Calculated properties

1. α-Al2O3 (space group R-3c), interstitial Rh, charge +2, spin 1/2, about Ci symmetry, nucleus: Al with 6 O at 1.80 to 2.09 Å and 1 Rh at 2.27 Å, 2.27 Å from the atom with the most spin, mean of 2 alike: r2SCAN on HSE06 geometries ²⁷Al CQ -3.36 MHz, atomic spin population (Voronoi partitioning) -0.004 electrons
2. wurtzite AlN, vacant Al site complexed with B incorporated on the Al sublattice, charge -1, spin 1, about C1 symmetry, nucleus: Al with 4 N at 1.87 to 1.93 Å, 4.72 Å from the atom with the most spin: r2SCAN on HSE06 geometries ²⁷Al CQ 6.13 MHz, atomic spin population (Voronoi partitioning) -0.004 electrons